## GaAs, As vacancy (V_As), charge 0, spin 1/2, about Cs symmetry, nucleus: As with 4 Ga at 2.45 to 2.49 Å, 2.49 Å from the atom with the most spin
HSE06 results
remark: this charge is never the stable one; the isotropic part lacks core polarization; in a test radical the isotropic part was over 25% off the all-electron value
isotropic part of the ⁷⁵As hyperfine interaction: 109 MHz
⁷⁵As anisotropic hyperfine constant b (A∥ = a + 2b): 14.3 MHz